{"formula": "ZnSiAs2", "sg": "P-4m2", "xc": "PET-OMAD", "rise of pressure for each kelvin at fixed volume and 300 K by a learned potential [MPa/K]": 0.96}